{"compound": "Al(CH3)2Cp adsorbed on Al-terminated NiAl(100)", "method": "optB88-vdW//rev-vdW-DF2", "remark": "the same calculation in rev-vdW-DF2 missed its lab check on binding energies; an adsorbate's ring lies on the surface, and has nearly left its metal", "G_ads (harmonic), 10 Pa, 200 °C [eV]": -1.28, "G_ads (harmonic), 10 Pa, 300 °C [eV]": -0.95, "G_ads (harmonic), 10 Pa, 400 °C [eV]": -0.63}